* Ga4Al2N4SbP (Cm): HSE (remark: doubtful: the cell and its end members may not have kept one structure) ΔE_mix vs. Imm2 Ga2AlN2P and Imm2 Ga2AlN2Sb 39.30 meV atom⁻¹